DFT results

* *CH$_{3}$C(CH$_{3}$)OH → *CH$_{3}$C(CH$_{3}$)O + *H over Ru(0001): harmonic transition-state theory on optB88-vdW//rev-vdW-DF2 (remark: the same calculation in rev-vdW-DF2 missed its lab check on barriers) base-10 logarithm of the forward reaction rate constant in s⁻¹ at 200 °C 7.0, base-10 logarithm of the forward reaction rate constant in s⁻¹ at 300 °C 8.1, base-10 logarithm of the forward reaction rate constant in s⁻¹ at 400 °C 8.9, log10 of the reverse rate constant in s⁻¹ at 300 °C, per site at unit coverages 2.2
* the reaction HCOOH* + F* → HCOO* + HF* on Mo(110): harmonic transition-state theory on rev-vdW-DF2 (remark: this method missed its lab check on barriers) common logarithm of the rate constant of the forward reaction in s⁻¹ per site, at 200 °C and unit coverages 9.2, common logarithm of the rate constant of the forward reaction in s⁻¹ per site, at 300 °C and unit coverages 10.2, common logarithm of the rate constant of the forward reaction in s⁻¹ per site, at 400 °C and unit coverages 10.9, log10 of the reverse rate constant in s⁻¹ at 300 °C, per site at unit coverages 13.1
* cyclo[CCHCHCHCH]* → cyclo[CCCHCHCH]* + H* on Rh(211): harmonic transition-state theory on optB88-vdW//rev-vdW-DF2 (remark: the same calculation in rev-vdW-DF2 missed its lab check on barriers) base-10 logarithm of the forward reaction rate constant in s⁻¹ at 200 °C 4.8, base-10 logarithm of the forward reaction rate constant in s⁻¹ at 300 °C 6.2, base-10 logarithm of the forward reaction rate constant in s⁻¹ at 400 °C 7.3, log10 of the reverse rate constant in s⁻¹ at 300 °C, per site at unit coverages 7.6